Simulation summary

Formula & Space group & System & Theory & Remark & Result \\
\hline
bare Mo(110) vs. a-SiO₂ (4.1 OH/nm²) & - & initial uptake of Mo(C6H6)2 after the inhibitor aniline (100 Pa; a layer with a one-molecule gap in each cell wherever it stays), 10 Pa precursor partial pressure & transition-state theory on rev-vdW-DF2//r2SCAN+rVV10 (no better than guessing on published processes) & this method missed its lab check on sticking probabilities; first steps on ideal surfaces, not a film's selectivity; one patch of a glass that a learned potential made; the limits are for a further step that takes 1 s or no time; the slab has a lower form; this approach missed its lab check on selectivity; uptake on SiO2 may be too low & log10 uptake-rate ratio, Mo(110) over SiO₂, at 150 °C (lower bound) 4.5; log10 uptake-rate ratio, Mo(110) over SiO₂, at 250 °C (lower bound) 4.5; log10 uptake-rate ratio, Mo(110) over SiO₂, at 350 °C (lower bound) 4.4; upper estimate of log10 of the uptake rate on Mo(110) relative to SiO₂ at 150 °C 7.9; upper estimate of log10 of the uptake rate on Mo(110) relative to SiO₂ at 250 °C 9.8; upper estimate of log10 of the uptake rate on Mo(110) relative to SiO₂ at 350 °C 11.1 \\
4H-SiC & No. 186 & Ta interstitial (Taᵢ), 4H polytype, charge 0, spin 1/2, about C3v symmetry, nucleus: C with 4 Si at 1.79 to 2.00 Å and 1 Ta at 2.20 Å, 2.2 Å from the atom with the most spin, mean of 3 alike & DD-PBE0 on HSE06 geometries & - & A_iso(¹³C) 4.00 MHz; ¹³C anisotropic hyperfine parameter b (A∥ = a + 2b) 4.37 MHz; spin density integrated over the atom's Voronoi cell 0.063 electrons \\
indium gallium oxide (amorphous, 1 In per 1 Ga) & - & Ga atom (bonded to 5 O; 3.83 Å from the defect) at an O vacancy (charge +2; the missing O was bonded to 3 In and 1 Ga; nearest metals In at 2.2 Å, Ga at 2.3 Å, In at 2.5 Å, In at 2.6 Å and Ga at 3.8 Å) & LAK on r2SCAN geometries & such values missed their lab check; a learned potential made the glass & ⁷¹Ga quadrupole coupling C_Q (eQV_zz/h) 19.8 MHz \\
amorphous In-Ga oxide (In:Ga = 3:1) & - & O atom (of a hydroxyl; neighbours In at 2.13 Å (which has 6 O), Ga at 2.20 Å (5 O), In at 2.25 Å (5 O); H at 0.972 Å; 0.97 Å from the defect) at interstitial H (charge +1; as a hydroxyl; nearest metals In at 2.8 Å, Ga at 2.9 Å, In at 2.9 Å, In at 3.1 Å and In at 3.1 Å) & LAK on r2SCAN geometries & such values missed their lab check; a learned potential made the glass; includes a lasting rearrangement of the glass & ¹⁷O C_Q -6.56 MHz; asymmetry parameter η of the electric field gradient tensor 0.24 \\
hydrogenated amorphous silicon-carbon alloy (a-SiC:H) with 42 at.% H (model composition Si₄₀C₄₄H₆₀) & - & reaction Si-H + H2O → Si-OH + H2 of one molecule with one Si-H bond, one bond (1.48 Å) selected as representative, nearest neighbors of the attacked Si: H 1.48 Å, C 1.87 Å, C 1.89 Å, C 1.90 Å, leaving H bonded to 1 Si & transition-state theory on r2SCAN+rVV10 & not checked against measurements; the glass is a bond-switching model; other bonds change too; no tunnelling or back reaction & common logarithm of the preexponential factor A in s⁻¹ (T = 25 °C, zero-point contribution included) 12.4; log10 rate coefficient (s⁻¹, molecule already at the bond, 400 °C) -8.1; reaction rate per bond at 400 °C in equilibrium with a gas reservoir at 1 bar (log10 of the value in s⁻¹) -12.5; common logarithm of the preexponential factor A in s⁻¹ (T = 400 °C, zero-point contribution included) 11.7; log10 rate coefficient (s⁻¹, molecule already at the bond, 900 °C) 0.1; reaction rate per bond at 900 °C in equilibrium with a gas reservoir at 1 bar (log10 of the value in s⁻¹) -4.9 \\
Σ75 (7-51)[11-2] symmetric tilt grain boundary in CsCl-type RhAl & - & - & PBEsol + Landauer transport & the same calculation in r2SCAN missed its lab check on pure metals' clean boundaries & RA 2.80 fΩ m²; mean electron reflectance 54.7 %; specific Landauer conductance (per unit area) 0.1956 ×10¹⁵ S/m² \\
ZnInGaO₄ & No. 160 & Fe on the Zn site (Fe_Zn), ordered cell, q = +2, 4 unpaired spins, no phonon-electron scattering, n_def = 1e20 cm⁻³, 300 K, BTE-RTA & PBEsol (partly with r2SCAN force constants) + T-matrix and Boltzmann transport & the same calculation in r2SCAN missed its lab check on dopants that give free carriers; the defect's scattering is probably a little low; leaves out scattering by the defect's spin or reorientation; the real, disordered material conducts heat much less well & cut-off frequency below which phonon modes account for 50% of the lattice heat conduction 1.3 THz; mean free path below which phonons carry 50% of the heat 240 nm \\
gaseous NiPr⁻ & - & doublet, anion of: isopropylnitrene & ωB97X-D3(BJ) & - & minimum C-H bond length 1.095 Å; r_max(C–H) 1.138 Å; C–C bond length 1.544 Å; carbon–nitrogen bond length 1.406 Å \\